DFT results

an NMR calculation (GIPAW in PBEsol) gives orthorhombic magnesium germanium nitride (element: Mg) a largest ²⁵Mg chemical shielding span Ω of 25.2 ppm.